Simulation summary

r2SCAN+rVV10 run on monoclinic Ti4PtS10 (C2/m), (001)-plane biaxial strain: +2% finished: cell volume per atom = 19.8 A^3/atom
PBEsol+SOC run on tetragonal CoNi7Si2 (I4/mmm) (remark: not the ground state) finished: net magnetization = 0.31 μB per atom
vdW-DF run on BaCaMnO4 (I4mm), +1.5% uniaxial strain along [001] finished: calculated E_g = 0.55 eV
HSE run on cubic perovskite rubidium calcium hydride, (001)-plane biaxial strain: +0.8% finished: calculated direct band gap = 4.477 eV, energy difference ΔE with respect to the unstrained lattice = 0.336 meV atom⁻¹, direction-averaged in-plane stress σ_ip (positive for tension) = 0.457 GPa
GGA-PBEsol run on trigonal HfZrSnO6 (P3m1) finished: cell volume per atom = 10.8 A^3/atom
AM05 run on orthorhombic lithium thiogallate (Amm2) finished: calculated E_g = 0.21 eV [expt.: LiGaS2 (Pna21): band gap = 4.15 eV]
HSE run on ZrS2O8 (C2/m) finished: strong-absorption onset (α = 10 μm⁻¹) = 5.719 eV, reflectance at 589 nm = 7.431 %, n(589 nm) = 1.750, absorption index k at 589 nm = 0.000, n(193 nm) = 2.011, absorption index k at 193 nm = 0.759
r²SCAN run on trigonal CaMg5As4 (P-3m1) finished: formation enthalpy = -0.95 eV atom⁻¹